DFT results

Mg3Cu5 (P4/mmm) by DFT-r2SCAN => imaginary part of the dielectric constant due to interband transitions at 0.5 eV 60, imaginary part of the dielectric constant due to interband transitions at 0.75 eV 26, imaginary part of the dielectric constant due to interband transitions at 1 eV 13, imaginary part of the dielectric constant due to interband transitions at 1.25 eV 7.3, imaginary part of the dielectric constant due to interband transitions at 1.5 eV 4.9, imaginary part of the dielectric constant due to interband transitions at 2 eV 5.7
intermetallic Pd$_5$Pt (C2/m) by DFT-r2SCAN => computed band gap 0.0 eV